Computed values

| crystal | symmetry | functional | formation energy [eV/atom] |
|---|---|---|---|
| B₂NbV | Amm2 | RPA@r2SCAN | -0.8 |
| ordered Sn₀.₂₅Ge₀.₇₅S₀.₅Se₁.₅ | Pm | rVV10 | -0.2 |